DFT results

* H-occupied O vacancy in amorphous In-W oxide with In:W = 14:1, mean over sites: HSE06 (relaxed in HSE06) (remark: a learned potential made the glass; not checked against measurements; only 4 of 12 sites gave a value) vacancy-filling energy per H relative to H2 gas, with charge 0 empty and +1 filled and the Fermi energy at the conduction-band minimum (negative if favorable) -0.71 eV
* H-occupied O vacancy in amorphous Sn-Zn oxide with Sn:Zn = 1:1, mean over sites: DD-PBE0 (remark: a learned potential made the glass; not checked against measurements) vacancy-filling energy per H relative to H2 gas, with charge 0 empty and +1 filled and the Fermi energy at the conduction-band minimum (negative if favorable) 0.23 eV, vacancy-filling energy per H relative to H2 gas, with charge +2 empty and +1 filled and the Fermi energy at the conduction-band minimum (negative if favorable) -0.81 eV
* H-occupied O vacancy in amorphous In-Y oxide with In:Y = 5:1, mean over sites: HISS (remark: a learned potential made the glass; not checked against measurements) vacancy-filling energy per H relative to H2 gas, with charge 0 empty and +1 filled and the Fermi energy at the conduction-band minimum (negative if favorable) -0.26 eV, vacancy-filling energy per H relative to H2 gas, with charge +2 empty and +1 filled and the Fermi energy at the conduction-band minimum (negative if favorable) -0.52 eV